{"compound": "In2Cu3SnSb3", "space_group": "Cm", "system": "-3% uniaxial strain along [010]", "method": "DFT (r2SCAN)", "remark": "doubtful: the reference from which the result counts may be unsound", "shortest center-to-vertex distance in the Cu coordination polyhedron [Å]": 2.712, "strain averaged over the two transverse directions [%]": 1.531}
{"compound": "Sr2Cu2ZrSe5", "space_group": "C2/m", "method": "DFT (r2SCAN)", "shortest center-to-vertex distance in the Cu coordination polyhedron [Å]": 2.406, "distance from Cu to its farthest first-shell neighbor [Å]": 2.454}